DFT results

Crystal & System & Theory & Remark & log10 of the uptake selectivity for W(110) over SiO2 (ratio of rates) at 150 °C \\
\hline
bare W(110) surface relative to amorphous SiO2 with 4.1 OH nm⁻² & initial uptake of tricarbonyl(trimethylenemethane)ruthenium after the inhibitor acetylacetone (enol) (100 Pa; a full layer wherever it stays), precursor at 10 Pa & transition-state theory on optB88-vdW//r²SCAN+rVV10 (no better than guessing on published processes) & r2SCAN+rVV10 missed its lab check on sticking probabilities; first steps on ideal surfaces, not a film's selectivity; one patch of a glass that a learned potential made; the reference surface relaxed to a lower form; the slab has a lower form; this approach missed its lab check on selectivity; uptake on W(110) is rough & -28.2 \\